compound; case; method; remark; result
Si₀.₂₅Ge₀.₇₅(001) 2×1, H-covered, strained to Si, −3.0%; reaction H* + H* → H2(g) (recombinative desorption) at the two atoms of one dimer (Si-H and Si-H), 2.36 nm² supercell; r²SCAN+rVV10; one random arrangement of the alloy; "zero-point energy difference between transition state and initial state -0.10 eV; ZPE correction to the reaction energy, with separated products as the final state -0.16 eV"
an isolated pair of neutral N and Fe atoms; lowest electronic state found, relative to the separate atoms; scalar-relativistic ωB97M-V; not checked against measurements; "interatomic potential at 0.4 Å 747.7 eV; interatomic potential at 0.45 Å 538.9 eV; interatomic potential at 0.5 Å 386.7 eV; interatomic potential at 0.6 Å 195.7 eV; interatomic potential at 0.7 Å 101.1 eV; interatomic potential at 0.8 Å 53.54 eV"
otherwise clean Si(111)-2×2 with adatoms; reaction H* + H* → H2(g) (recombinative desorption) at an adatom and the nearest rest atom (Ge-H and Ge-H), 1.54 nm² cell; r²SCAN+rVV10; its electronic state is in doubt; zero-point energy difference between transition state and initial state -0.08 eV
capture of a free electron by vapor-phase TiF₂(NH₃) with dissociation to TiF₂⁻ + NH₃; -; r²SCAN-D4//ωB97X-D3(BJ); not checked against measurements; reaction threshold energy from thermochemistry at 0 K 0.35 eV
one Bi atom on suspended single-layer 1H-WSe₂ with one O substituting for Se on the upper side; adsorbed state for incidence from below; r²SCAN+rVV10; this method missed its lab check; Δz from the sheet mid-plane (positive upward) -4.86 Å
isolated neutral N–Lu atom pair; lowest-energy state found, separate α and β spatial orbitals; scalar-relativistic CCSD(T); "less sure, as one determinant describes the pair poorly; unlike r2SCAN's"; 2M_S at R = 1.4 Å 0.00
an adlayer of atomic C on Si/Ti-terminated C54-TiSi2(131) (axes a < b < c); 1.11 nm² cell; optB88-vdW//rev-vdW-DF2; "not checked against measurements; the surface itself rearranges; may be far too high, as forms that rebuild the surface were set aside"; E_form per adsorbate (mean, 10.0 nm⁻², reference states CH₄(g), H₂(g)) 1.84 eV
amorphous Al2O3 with 7.2 F per nm²; "Cl atom (bonded to B, and to Al of the surface; Cl-B 1.88 Å, Cl-surface Al 2.59 Å) of intact adsorbed BCl3, coverage 0.90 per nm²"; r²SCAN ΔSCF on r²SCAN+rVV10 geometries; "its lab check passed, but had no case like this; one small patch, and a learned potential made the glass; the surface is metastable, as it has a lower form; partly dissociated, with a bond stretched by over 18%; at best metastable, as a reacted form is lower; a bond of the surface opens"; Cl 2p3/2 core-level binding energy (CLBE, from the surface's pre-adsorption vacuum level, aligned to one measured peak) 206.03 eV
isolated Cr atom on suspended single-layer h-BN containing a hexavacancy whose 6 edge atoms are each passivated by one H; -; r²SCAN+rVV10; not checked against measurements; through-plane migration barrier across the sheet from the landing site 1.05 eV
first transition state in the aqueous cleavage of the Si-H bond of Si(OSiH3)3-H (a cluster model of silicon's native oxide) by OH⁻ with N(CH3)4⁺; "3 further explicit waters, etchant at 1 mol/L, its parts already together, associative path; at this point: Si-O forms"; B3LYP-D4/C-PCM; -; "r(Si–H_leaving) 1.461 Å; imaginary frequency (absolute value) 90 cm^-1; incipient Si–O bond length 2.604 Å; attack angle relative to the bond to the leaving group 74 °"
β-Si₃N₄; substitutional B impurity at the Si site next to a substitutional O impurity at the N site, lowest-energy configuration for each charge state; hybrid DFT (HSE06); not checked against measurements; "change in defect formation energy at -1.5% volumetric strain under hydrostatic deformation, charge state 0 -110 meV; change in defect formation energy at +1.5% volumetric strain under hydrostatic deformation, charge state 0 98 meV; change in defect formation energy at -2% biaxial strain in the (001) plane for charge state 0 -90 meV; change in defect formation energy at +2% biaxial strain in the (001) plane for charge state 0 -30 meV; E_form(ε = -1%) − E_form(ε = 0), uniaxial σ ∥ [100], q = 0, lowest-energy orientation -76 meV; E_form(ε = +1%) − E_form(ε = 0), uniaxial σ ∥ [100], q = 0, lowest-energy orientation -50 meV"
isolated neutral P–Ta atom pair; lowest-lying state found, classical elastic scattering, repulsive part of the interaction, P initially at rest, vs. Ta lab kinetic energy; scalar-relativistic r²SCAN; not checked against measurements; "cross-section for nuclear stopping at an energy of 684 eV 678 eV Å²; cross-section for nuclear stopping at an energy of 2053 eV 1260 eV Å²; cross-section for nuclear stopping at an energy of 6842 eV 2180 eV Å²; cross-section for nuclear stopping at an energy of 20526 eV 3360 eV Å²"